- rutile (titanium dioxide), hydrogen at an interstitial site next to hydrogen at an interstitial site (H_i–H_i), charge 0, spin 1, about C1 symmetry, nucleus: Ti with 6 O at 1.98 to 2.04 Å, with the most spin: DD-PBE0 on HSE06 geometries (remark: hardly checked against measurements for such a metal; much of the isotropic part may be the PAW potential's error; the orbital term is left out, and may be large) ⁴⁷Ti isotropic hyperfine coupling constant 11.5 MHz